First-principles data

formula & case & method & remark & ⁷¹Ga quadrupolar coupling constant C_Q [MHz] \\
\hline
low-density amorphous InGaZnO4 (4.75 g/cm³) & Ga atom (bonded to 4 O; 3.24 Å from the defect) at an O vacancy (charge +2; the missing O was bonded to 1 In and 2 Zn; nearest metals In at 2.3 Å, Zn at 2.5 Å, Zn at 2.8 Å, Ga at 3.2 Å and Ga at 3.4 Å) & HSE06 on r²SCAN geometries & such values missed their lab check; a learned potential made the glass & 23.6 \\